Simulation summary

r2SCAN + one-dimensional multiphonon theory with HSE06 coupling gives the Ge-H pair (Ge_Si–H_i) in diamond cubic Si (net magnetization 1 μB (q = 0), 0 μB (q = -1), metastable geometry for q = 0) (remark: one charge is never the lowest (negative U); from an extrapolated curve; other routes probably dominate; such values missed their lab check badly, and real capture can be far faster) a σ_n(T = 300 K) for direct multiphonon capture of an electron at a defect of charge 0 of 2.6e-19 cm².
HISS + one-dimensional multiphonon theory with HSE06 coupling gives Os replacing Hf in monoclinic HfO2 (total magnetization (μB): 2 for q = 0, 1 for q = -1) (remark: such values missed their lab check badly, and real capture can be far faster) a σ_n(T = 300 K) for direct multiphonon capture of an electron at a defect of charge 0 of 5e-21 cm².
HSE06 + one-dimensional multiphonon theory predicts that Ru in an interstitial position in corundum (Al2O3) (total magnetization (μB): 0 for q = +2, 1 for q = +1) (remark: from an extrapolated curve; depends on where the coupling is taken; such values missed their lab check badly, and real capture can be far faster) has a σ_n(T = 300 K) for direct multiphonon capture of an electron at a defect of charge +2 of 1.5e-14 cm², a σ_n(T = 150 K) for direct multiphonon capture of an electron at a defect of charge +2 of 2.5e-14 cm², a σ_n(T = 450 K) for direct multiphonon capture of an electron at a defect of charge +2 of 1.5e-14 cm², a direct multiphonon rate coefficient for electron capture at T = 300 K into the defect with initial charge q = +2 of 2.9e-07 cm³/s and an E_σ for electron capture near 300 K, initial charge state q = +2 of -0.01 eV.
r2SCAN + one-dimensional multiphonon theory with HSE06 coupling predicts that the Ga-H pair (Ga_Si–H_i) in alpha-quartz SiO2 (net magnetization 1 μB (q = -1), 0 μB (q = -2), metastable geometry for q = -1) (remark: one charge is never the lowest (negative U); the pair isn't bound at some charges; one vibration describes it poorly; the repulsion is overstated; depends on where the coupling is taken; such values missed their lab check badly, and real capture can be far faster) has a σ_n(T = 300 K) for direct multiphonon capture of an electron at a defect of charge -1 of 2.6e-19 cm².
DD-r2SCAN + one-dimensional multiphonon theory with HSE06 coupling predicts that As replacing N in beta-Si3N4 (3-fold Si-coordinated N site, mean distance 1.74 Å, total magnetic moment 0 μB for q = 0 and 1 μB for q = -1) (remark: one charge is never the lowest (negative U); from an extrapolated curve; such values missed their lab check badly, and real capture can be far faster) has a σ_n(T = 300 K) for direct multiphonon capture of an electron at a defect of charge 0 of 7.3e-15 cm².
DD-r2SCAN + one-dimensional multiphonon theory with HSE06 coupling predicts that the B-vacancy pair (B_Ga–v_Ga) in hexagonal GaN (net magnetization 1 μB (q = +2), 0 μB (q = +1), metastable geometry for q = +1) (remark: the same atoms are lower as another defect; the spin is unsure; may be a broken-symmetry spin state; such values missed their lab check badly, and real capture can be far faster) has a direct multiphonon hole capture cross-section at 300 K, charge state +1 of 4.5e-18 cm².
HISS + one-dimensional multiphonon theory with HSE06 coupling gives Fe on Ga's site in InGaZnO4 (space group P2/m) (with its cations ordered, net spin 4 μB at charge +1 and 5 μB at charge 0) (remark: other routes probably dominate; such values missed their lab check badly, and real capture can be far faster) a direct multiphonon hole capture cross-section at 300 K, charge state 0 of 4.6e-17 cm².
HSE06 + one-dimensional multiphonon theory predicts that Hg replacing Si in 4H-SiC (at a hexagonal (h) Si lattice site, total spin moment 3 μB in the +1 charge state and 2 μB in the 0 charge state) (remark: other routes probably dominate; such values missed their lab check badly, and real capture can be far faster) has a direct multiphonon hole capture cross-section at 300 K, charge state 0 of 2.4e-18 cm², a direct multiphonon hole capture cross-section at 150 K, charge state 0 of 2.7e-18 cm², a direct multiphonon hole capture cross-section at 450 K, charge state 0 of 2.5e-18 cm², a direct multiphonon rate coefficient for hole capture at T = 300 K into the defect with initial charge q = 0 of 2.2e-11 cm³/s and an E_a(σ_p) near 300 K, q = 0 before capture of 0.00 eV.
r2SCAN + one-dimensional multiphonon theory with HSE06 coupling predicts that Pt on Hf's site in HfZrO4 (space group Pc) (net spin 0 μB at charge -2 and 1 μB at charge -3, in a metastable form at charge -2) (remark: it has rearranged away from the named sites; one charge is never the lowest (negative U); the carrier changes its orbital on the way; from an extrapolated curve; other routes probably dominate; such values missed their lab check badly, and real capture can be far faster) has a σ_n(T = 300 K) for direct multiphonon capture of an electron at a defect of charge -2 of 8.5e-20 cm².
DD-r2SCAN + one-dimensional multiphonon theory with HSE06 coupling gives interstitial Si in zinc-blende SiGe (space group F-43m) (an ordered alloy, net spin 0 μB at charge +2 and 1 μB at charge +1) (remark: it has rearranged away from the named sites; one charge is never the lowest (negative U); one vibration describes it poorly; such values missed their lab check badly, and real capture can be far faster) a direct multiphonon hole capture cross-section at 300 K, charge state +1 of 8e-17 cm².
HSE06 + one-dimensional multiphonon theory gives Mn on Ga's site in β-Ga2O3 (space group C2/m) (on the Ga site with 6 O neighbours at a mean 2.00 Å, net spin 3 μB at charge +1 and 4 μB at charge 0) (remark: the host also self-traps holes; such values missed their lab check badly, and real capture can be far faster) a direct multiphonon hole capture cross-section at 300 K, charge state 0 of 3.3e-17 cm², a direct multiphonon hole capture cross-section at 150 K, charge state 0 of 2.1e-17 cm², a direct multiphonon hole capture cross-section at 450 K, charge state 0 of 5.9e-17 cm², a direct multiphonon rate coefficient for hole capture at T = 300 K into the defect with initial charge q = 0 of 2e-10 cm³/s and an E_a(σ_p) near 300 K, q = 0 before capture of 0.03 eV.